{"compound": "Nb₂Mo₃Si₁₀", "space_group": "Fmmm", "system": "neutral Mo antisite on the Nb site, 45-atom supercell", "method": "DFT-PBEsol", "density of states within about 0.4 eV of the Fermi level [states/eV per atom]": 0.248}
{"compound": "CoPtNi₂Al₄", "space_group": "I4/mmm", "method": "MGGAC", "density of states within about 0.4 eV of the Fermi level [states/eV per atom]": 0.309, "spin polarisation near the Fermi level [%]": -4.91, "largest spin moment on one atom [μB]": 1.449}
{"compound": "ordered Ta₀.₇₅Nb₀.₂₅Co₂", "space_group": "Imm2", "method": "DFT-PBEsol", "density of states within about 0.4 eV of the Fermi level [states/eV per atom]": 1.435, "spin polarisation near the Fermi level [%]": -2.05, "largest spin moment on one atom [μB]": 0.115, "energy of mixing from TaCo2 and NbCo2 in the P63/mmc structure [meV/atom]": -0.072}
{"compound": "Sc₂NbSi₂", "space_group": "P4/mbm", "system": "Zr at the Nb position, 1 out of 6", "method": "DFT (LDA)", "density of states within about 0.4 eV of the Fermi level [states/eV per atom]": 0.860}
{"compound": "SnSb₃Te₆", "system": "2D sheet", "method": "DFT-r2SCAN", "remark": "doubtful", "density of states within about 0.4 eV of the Fermi level [states/eV per atom]": 0.340}
{"compound": "Y₂TaPd₉", "space_group": "P4/mmm", "system": "neutral Y vacancy, 24-atom supercell", "method": "DFT-r2SCAN", "density of states within about 0.4 eV of the Fermi level [states/eV per atom]": 0.478}
{"compound": "Zr₄InC₂Se", "space_group": "P6̄m2", "system": "neutral C vacancy, 32-atom supercell", "method": "DFT-HSE06", "density of states within about 0.4 eV of the Fermi level [states/eV per atom]": 0.285}
{"compound": "Co₅B₂Si", "space_group": "Fmmm", "system": "neutral B antisite on the Si site, 32-atom supercell", "method": "DFT-PBEsol", "remark": "doubtful: it relaxed to a cell whose proportions differ from the given one's by over 8%", "density of states within about 0.4 eV of the Fermi level [states/eV per atom]": 0.955, "spin polarisation near the Fermi level [%]": -27.72, "net spin moment of the cell [μB]": 9.067, "largest spin moment on one atom [μB]": 0.651}
{"compound": "Hf₂CSi", "space_group": "P6₃/mmc", "method": "r2SCAN+D3(BJ)-ATM", "density of states within about 0.4 eV of the Fermi level [states/eV per atom]": 0.338}
{"compound": "Ir3Rh", "space_group": "P63/mmc", "method": "WC", "density of states within about 0.4 eV of the Fermi level [states/eV per atom]": 1.172}
{"compound": "Zr₂In", "space_group": "Cmcm", "method": "AM05", "density of states within about 0.4 eV of the Fermi level [states/eV per atom]": 1.051}
{"compound": "Hf₅Ta₂C₇", "space_group": "C2/m", "method": "DFT-HSE06", "density of states within about 0.4 eV of the Fermi level [states/eV per atom]": 0.175}
{"compound": "Ti₂CuAl₃", "space_group": "P3m1", "system": "Au at the Cu position, 1 out of 4", "method": "WC", "density of states within about 0.4 eV of the Fermi level [states/eV per atom]": 0.702}
{"compound": "Sr₅Al₅Sn", "space_group": "P6̄m2", "system": "neutral Sr vacancy (16-fold site), 44-atom supercell", "method": "DFT (LDA)", "density of states within about 0.4 eV of the Fermi level [states/eV per atom]": 0.504}
{"compound": "Ca₂Zn₃InGa₄", "space_group": "C222", "system": "Hf at the Ca position, 1 out of 6", "method": "DFT-r2SCAN", "density of states within about 0.4 eV of the Fermi level [states/eV per atom]": 0.244}
{"compound": "Hf₂PdAg₃", "space_group": "P4mm", "method": "r2SCAN+SOC", "density of states within about 0.4 eV of the Fermi level [states/eV per atom]": 0.385}
{"compound": "PtNi3", "space_group": "R-3m", "method": "DFT-HSE06", "density of states within about 0.4 eV of the Fermi level [states/eV per atom]": 0.454, "spin polarisation near the Fermi level [%]": -63.40, "largest spin moment on one atom [μB]": 1.236}
{"compound": "ScRu₄Sn₃", "space_group": "I4/mmm", "method": "DFT-PBEsol", "remark": "doubtful", "density of states within about 0.4 eV of the Fermi level [states/eV per atom]": 0.317}
{"compound": "W₅MoIr₅Cu", "space_group": "Pm", "system": "neutral W vacancy (site 1 of 5), 24-atom supercell", "method": "DFT-r2SCAN", "density of states within about 0.4 eV of the Fermi level [states/eV per atom]": 0.702}
{"compound": "NiAs-type aluminum monophosphide", "space_group": "P6₃/mmc", "system": "neutral Al vacancy, 72-atom supercell", "method": "DFT-r2SCAN", "density of states within about 0.4 eV of the Fermi level [states/eV per atom]": 0.239}
{"compound": "Y₅Ir₂", "space_group": "P1̄", "system": "Cu at the Ir position, 1 out of 8", "method": "DFT-PBEsol", "density of states within about 0.4 eV of the Fermi level [states/eV per atom]": 1.040}
{"compound": "Sr₃HfAl₂O₉", "space_group": "P3̄m1", "system": "Ga at the Al position, 25% Ga doping", "method": "DFT-r2SCAN", "density of states within about 0.4 eV of the Fermi level [states/eV per atom]": 0.601}
{"compound": "MnRhAsO", "space_group": "P4/nmm", "system": "neutral Rh vacancy, 32-atom cell", "method": "DFT-HSE06", "density of states within about 0.4 eV of the Fermi level [states/eV per atom]": 0.190, "net spin moment of the cell [μB]": 0.017, "largest spin moment on one atom [μB]": 4.197}
{"compound": "IrRhSn", "space_group": "Pnma", "method": "HSEsol+SOC", "density of states within about 0.4 eV of the Fermi level [states/eV per atom]": 0.433}
{"compound": "La2AsTe", "space_group": "R-3m", "system": "neutral As vacancy, 28-atom cell", "method": "DFT-r2SCAN", "density of states within about 0.4 eV of the Fermi level [states/eV per atom]": 0.484}
{"compound": "V3Ru", "space_group": "Cmcm", "system": "Ta substituting for V (site 1 of 2), 16.7% Ta", "method": "mBEEF", "density of states within about 0.4 eV of the Fermi level [states/eV per atom]": 0.654}
{"compound": "Sc₅Pd₄Si₆", "space_group": "C2/m", "system": "Ti at the Sc position (12-fold site), 1 out of 10", "method": "r2SCAN+D3(BJ)", "density of states within about 0.4 eV of the Fermi level [states/eV per atom]": 0.300}
{"compound": "VMoC", "space_group": "Pca2₁", "method": "DFT-HSE06", "density of states within about 0.4 eV of the Fermi level [states/eV per atom]": 0.423}
{"compound": "CeSnS₄", "space_group": "P4/mmm", "method": "DFT-r2SCAN", "density of states within about 0.4 eV of the Fermi level [states/eV per atom]": 0.673}
{"compound": "CaPtAl₂", "space_group": "R3m", "method": "r2SCAN+D3(BJ)", "density of states within about 0.4 eV of the Fermi level [states/eV per atom]": 0.373}
{"compound": "Y3InS", "space_group": "Cmcm", "method": "HISS", "density of states within about 0.4 eV of the Fermi level [states/eV per atom]": 0.578}
{"compound": "MgCo₆P₄", "space_group": "P6̄m2", "system": "S at the P position (9-fold site), 1 out of 12", "method": "DFT-HSE06", "density of states within about 0.4 eV of the Fermi level [states/eV per atom]": 0.382}